{"formula": "As2SSe2", "sg": "C2/m", "xc": "MN12-SX", "calculated lowest direct band-gap energy E_dir [eV]": 1.451, "reciprocal of the direction-averaged inverse hole effective mass [m₀]": 0.476, "median optical excitation energy [eV]": 3.738}